Simulation summary

| formula | symmetry | system | theory | result | observed |
|---|---|---|---|---|---|
| MgLa₂GeO₆ | R3̄ | - | r2SCAN meta-GGA | theoretical E_gap 4.88 eV | - |
| zinc-blende ZnSe | - | - | DFT (PBEsol) | direction-averaged lattice contribution to the thermal conductivity at room temperature 19.68 W/(m K); directionally averaged lattice thermal conductivity at room temperature without isotope scattering 20.72 W/(m K) | thermal conductivity = 18 W/(m K) (cubic, single crystal) |
| beta1-Cu₃Al | Fm3̄m | +2% uniaxial strain along [001] | mBEEF | theoretical E_gap 0.00 eV | - |
| AuCu3 | P63/mmc | - | HSE06 hybrid DFT | E_f -0.06 eV/atom | AuCu3 (phase not stated): formation enthalpy = -0.0742 eV/atom (298.15 K) |